DFT results

Within r2SCAN, Li8GdO6 [R-3] is found to have a ρλ product along the least favorable axis of 43.0 ×10⁻¹⁶ Ω m² and a degree of transport spin polarisation of 100 %.

Ba$_8$PdSn$_2$ [C2/m] was studied in r2SCAN, where its ρλ product along the least favorable axis equals 79.7 ×10⁻¹⁶ Ω m² and its degree of transport spin polarisation equals -10 %.

ZrFePt2 [No. 139] was studied in r2SCAN, where its ρλ product along the least favorable axis equals 13.8 ×10⁻¹⁶ Ω m² and its degree of transport spin polarisation equals -13 %.

Hf2Cu7 [C2/m] was studied in r2SCAN, where its ρλ product along the least favorable axis equals 19.0 ×10⁻¹⁶ Ω m².

CaPd$_2$Al [P6$_3$/mmc] was studied in r2SCAN, where its ρλ product along the least favorable axis equals 14.9 ×10⁻¹⁶ Ω m².

La$_3$Ni$_8$Zn$_3$ [Immm] was studied in r2SCAN, where its ρλ product along the least favorable axis equals 28.1 ×10⁻¹⁶ Ω m².

Within r2SCAN, Sr3PtSn3 [C2/m] is found to have a ρλ product along the least favorable axis of 71.8 ×10⁻¹⁶ Ω m².

CrRuIr$_4$ [C2/m] was studied in r2SCAN, where its ρλ product along the least favorable axis equals 10.3 ×10⁻¹⁶ Ω m².

Within r2SCAN, Sc$_3$Zr$_3$IrTe$_2$ [P$\bar{6}$2m] is found to have a ρλ product along the least favorable axis of 50.8 ×10⁻¹⁶ Ω m² and a degree of transport spin polarisation of 10 %.

Within r2SCAN, MgZrCo2 [P4/mmm] is found to have a ρλ product along the least favorable axis of 36.2 ×10⁻¹⁶ Ω m².

BaPtAuIn [R3m] was studied in r2SCAN, where its ρλ product along the least favorable axis equals 39.9 ×10⁻¹⁶ Ω m².

Within r2SCAN+U, CoPtSnO$_6$ [P4$_2$nm] is found to have a ρλ product along the least favorable axis of 224 ×10⁻¹⁶ Ω m².